Simulation summary

tetragonal As2BaCa2OSr (I4mm, no. 107) by HSE -> theoretical band gap 1.47 eV
trigonal CoNiRuSi6 (P3m1, no. 156) by GGA-PBEsol -> average DOS within approximately ±0.2 eV of the Fermi level 0.347 states/eV per atom
cubic GaInSe2 (Fd-3m, no. 227) by PET-OMat-S (machine-learned potential) -> mean atomic volume 24.2 Å³ per atom
monoclinic O3PdTe (P2_1/m, no. 11), biaxial ε_∥ = -1%, (001) plane by evGW0@PBEsol -> theoretical band gap 1.45 eV